Computed values

We ran r²SCAN+U on LaAgRuO$_{4}$ in Pmc2$_{1}$ and found that its average volume per atom is 14.7 Å³/atom.

We ran r2SCAN meta-GGA on Li2Ti2VN5 in P21/c and found that its average volume per atom is 10.8 Å³/atom.

When LiAlBPN$_{4}$ in I$\bar{4}$ is calculated with r2SCAN meta-GGA, the magnetic moment is 0.00 Bohr magnetons per atom.

We ran HSE06 hybrid DFT on Rb$_{2}$B$_{4}$O$_{7}$ in P$\bar{1}$ and found that its theoretical E$_{g}$^dir is 6.41 eV.

When YCuAlP in Pmmn is calculated with r²SCAN+rVV10, the ρ is 4.69 g/cm^3, the E$_{hull}$ (compound itself excluded from the hull) is 51 meV atom⁻¹, the cohesive energy of the solid is 4.95 eV per atom and the total density of states (TDOS) at E$_{F}$ is 0.18 per eV per atom.

When MnMoO$_{4}$ in P$\bar{4}$2$_{1}$m is calculated with r²SCAN+U, the largest site-resolved magnetic moment is 3.54 μB, the volume magnetization μ$_{0M}$ is 0.89 T, the magnitude of the spin polarisation of the Fermi-level density of states is 100 % and the min(E$_{non}$-FM) − E$_{FM}$ is 21 meV per magnetic atom.

We ran r2SCAN meta-GGA on ScPtZn$_{2}$ in Fm$\bar{3}$m and found that its average volume per atom is 15.2 Å³/atom.

When Fe$_{5}$CoSn$_{2}$ in Amm2 is calculated with r2SCAN meta-GGA, the largest site-resolved magnetic moment is 2.79 μB, the volume magnetization μ$_{0M}$ is 1.56 T, the magnitude of the spin polarisation of the Fermi-level density of states is 12 % and the min(E$_{non}$-FM) − E$_{FM}$ is 42 meV per magnetic atom.

We ran r²SCAN+rVV10 on Ni$_{4}$Bi$_{2}$S in Cmcm and found that its heat of formation is -0.07 eV per atom.

When Ta$_{6}$Ni$_{7}$Sn$_{7}$ in R3 is calculated with r2SCAN meta-GGA, the G-modulus is 79 GPa and the elastic modulus is 201 GPa.

When InSiPS$_{2}$ in P2 is calculated with r²SCAN+rVV10, the heat of formation is -0.57 eV per atom.

We ran r2SCAN meta-GGA on Zr$_{2}$Fe in I4/mcm and found that its heat of formation is 0.01 eV per atom.

We ran r2SCAN meta-GGA on MnPtCu in Pmm2 and found that its heat of formation is -0.47 eV per atom.

When BiIr2O7 in Imma is calculated with PET-OMat, harmonic, on a structure that the potential relaxed and DFT didn't, the frequency of the softest zone-centre optic mode with a machine-learning interatomic potential (negative when imaginary) is 51 1/cm, the ML-potential frequency of the top Gamma-point phonon excluding the LO shift is 779 1/cm, the MLIP-predicted frequency of the softest cell-doubling mode (negative for an unstable mode) is 41 1/cm, the largest imaginary phonon frequency from a machine-learning potential (given as negative, 0 if none) is 0 1/cm, the maximum phonon frequency (machine-learning potential) is 794 1/cm and the first moment of the normalised phonon DOS from a machine-learned potential is 344 1/cm.

We ran DFT (PBEsol) on Mg$_{3}$NiO$_{4}$ in I4/mmm and found that its bulk modulus K is 172 GPa.

When FeNb2O7 in P-1 is calculated with r²SCAN+U+rVV10, the ρ is 5.02 g/cm^3 and the E$_{hull}$ (compound itself excluded from the hull) is 44 meV atom⁻¹.

When Sr$_{2}$OTe in P4/nmm is calculated with r2SCAN meta-GGA, the heat of formation is -2.51 eV per atom.

We ran r2SCAN meta-GGA on V$_{3}$Tc$_{3}$MnRu(41$\bar{5}$0) surface in R$\bar{3}$m and found that its surface energy is 3.15 J m-2.

When Cu$_{3}$HfO$_{5}$ in P2$_{1}$ is calculated with r2SCAN meta-GGA, the ρ is 7.68 g/cm^3, the E$_{hull}$ (compound itself excluded from the hull) is 40 meV atom⁻¹ and the cohesive energy of the solid is 5.32 eV per atom.

When NbSiO4 in C2 is calculated with r²SCAN+rVV10, the heat of formation is -2.91 eV per atom.

When V$_{3}$CoNi$_{2}$Si$_{3}$(010) surface in P2$_{1}$/c is calculated with r2SCAN meta-GGA, the E$_{vac}$ − E$_{F}$ is 4.11 eV.

When NaZnBi$_{6}$ in R3m is calculated with r2SCAN meta-GGA, the ρ is 8.39 g/cm^3, the E$_{hull}$ (compound itself excluded from the hull) is 25 meV atom⁻¹, the cohesive energy of the solid is 2.11 eV per atom and the total density of states (TDOS) at E$_{F}$ is 0.10 per eV per atom.

When La$_{6}$Gd$_{2}$O$_{11}$(0001) surface in P6$_{3}$/mmc is calculated with r2SCAN meta-GGA, the ionization potential (IP) is 3.92 eV.

When Zr$_{2}$Re$_{3}$Zn(01$\bar{1}$5) surface in R$\bar{3}$m is calculated with r2SCAN meta-GGA, the surface energy is 2.63 J m-2.